Crystal, Space group, System, Theory, Remark, Result
MgSc2SnO6, R3, -, MS-B86bl, -, CBM effective mass 0.56 mₑ
EuAuP, I-4m2, -, PBEsol, -, bulk modulus B0 85 GPa
CdHfF6, P4/mmm, P4/mmm order with 67% unlike pairs, HSE06+BSE, -, lowest direct exciton binding energy 2.215 eV; excitation energy of the lowest-lying bright excitonic state 5.134 eV; threshold energy for strong absorption (10 per micrometer) 5.018 eV; 589 nm reflectivity 4.197 %; refractive index at 589 nm 1.515
tetragonal K2SeF2Cl4, No. 139, -, r²SCAN, -, calculated lowest direct band-gap energy E_dir 2.991 eV
monoclinic HfWO5, No. 8, -, PBEsol, doubtful, directionally averaged hole effective mass (harmonic mean) 1.297 mₑ
NaCl-type GaTe, -, "uniaxially strained by +1.5% along [001], zero transverse strain", HSE06, -, D(E) averaged from about 0.2 eV below to about 0.2 eV above EF 0.396 states/eV per atom; average Fermi velocity 11.29 10⁵ m/s; E(ε) − E(0) 0.538 meV/atom; tension-positive uniaxial stress 0.342 GPa
trigonal RbFeGaF6, No. 149, strained +2.4% in shear between [0001] and [1-100], rSCAN, -, net spin moment 0.44 μB/atom
hexagonal Hf4C2AsSe, No. 187, (0001) plane strained biaxially by -1.5%, LDA, -, calculated energy band gap 0.00 eV
Co3CuAl2, P3m1, at 4.5 GPa, PBEsol, -, volume 11.4 Å^3/atom
orthorhombic Ta3ReS6Se2, No. 44, (010) plane strained biaxially by -1.5%, optB88-vdW, -, D(E) averaged from about 0.4 eV below to about 0.4 eV above EF 0.357 states/eV per atom
tetragonal CoPt6Sn, No. 123, "(001)-plane biaxial strain: +2%, cell clamped out of plane", PBEsol, doubtful, spin-orbit-induced magnetic anisotropy energy (positive for an easy axis) 0.003 meV/atom; MAE density (easy axis if positive) 0.034 MJ/m³
GaAl3N2P2, P3m1, +1.5% biaxial strain in the (11-20) plane, OFR2, -, volume 15.6 Å^3/atom